Br1 Lu1 O1, substitutional Te on the Br site (TeBr) in a sheet, 12.5% Te doping | HSE06 (remark: doubtful) | work function Φ: 5.77 eV